{"formula": "Ta3B4", "sg": "Immm", "case": "-1.2% biaxial strain in the (001) plane", "xc": "SCAN+rVV10", "density of states within about 0.2 eV of the Fermi level [states/eV per atom]": 0.242, "energy relative to the unstrained cell [meV/atom]": 6.237, "mean in-plane stress, positive in tension [GPa]": -8.118}
{"formula": "tetragonal Ag2CuGeSe4", "sg": "I-4", "case": "cell parameters taken from Ag2CuSnSe4", "xc": "DFT-r2SCAN", "density of states within about 0.2 eV of the Fermi level [states/eV per atom]": 0.740}